DFT results

Task: estimate the r2SCAN+rVV10 result for a freestanding (101)-oriented HfO2 thin film 8 cation layers thick, cut from the ferroelectric orthorhombic Pca2_1 phase (polar along c, both faces bare) (remark: not checked against measurements; it may have no barrier to the lower form; only metastable; the k-mesh can miss a band edge).
Answer: electron affinity (from the bulk band edge, polarization's positive face) 0.55 eV and electron affinity (from the bulk band edge, polarization's negative face) 3.18 eV